Calculated properties

r2SCAN gives Sr3ZrTi2O9 (Cmmm) a directionally averaged hole effective mass (harmonic mean) of 1.361 mₑ.

PBEsol gives a nanosheet of PtSeTe a directionally averaged hole effective mass (harmonic mean) of 0.876 mₑ.

optB88-vdW gives a nanosheet of 3R-molybdenum diselenide (2 ML) a directionally averaged hole effective mass (harmonic mean) of 1.341 mₑ.

r2SCAN+rVV10 predicts that a sheet of rhombohedral CrCl3 (R-3) (1 layer) has a directionally averaged hole effective mass (harmonic mean) of 3.032 mₑ and a largest single-site spin moment (m$_{max}$) of 2.955 μ_B.

revPBE+D3(BJ) predicts that a sheet of 2H-SnS2 (P-3m1) (4 layers) has a directionally averaged hole effective mass (harmonic mean) of 1.201 mₑ.

GLLB-SC gives a nanosheet of 2H-molybdenum ditelluride (1-layer-thick film) a directionally averaged hole effective mass (harmonic mean) of 0.663 mₑ.

PBE+D3(BJ) predicts that a nanosheet of Cd$_2$ZnCl$_6$ (C2/m) (1-layer-thick film) (remark: doubtful) has a directionally averaged hole effective mass (harmonic mean) of 1.191 mₑ.

PBE+D3(BJ) gives Bi$_4$I$_3$Br (Cm) a directionally averaged hole effective mass (harmonic mean) of 0.508 mₑ, a highest zone-center phonon frequency of the computed cell of 134.3 1/cm and an enthalpy of mixing ΔH$_{mix}$ from the C2/m end members BiI and BiBr of 3.631 meV/atom.

r2SCAN predicts that Mg$_2$Cd$_4$Te$_5$S (Cm) has a directionally averaged hole effective mass (harmonic mean) of 0.328 mₑ and an enthalpy of mixing ΔH$_{mix}$ from the Imm2 end members MgCd$_2$S$_3$ and MgCd$_2$Te$_3$ of 7.109 meV/atom.

PBEsol predicts that Hf2ZrSnO8 (I-42m) has a directionally averaged hole effective mass (harmonic mean) of 1.557 mₑ.

PBEsol predicts that Ga$_2$AlAsSb$_2$ (Imm2) (remark: doubtful: the gap is so narrow that the bands may be inverted) has a directionally averaged hole effective mass (harmonic mean) of 0.058 mₑ.

r2SCAN predicts that GaBAl$_6$P$_8$ (P1) has a directionally averaged hole effective mass (harmonic mean) of 0.350 mₑ and an enthalpy of mixing ΔH$_{mix}$ from the Cc end members GaAl$_3$P$_4$ and BAl$_3$P$_4$ of 5.289 meV/atom.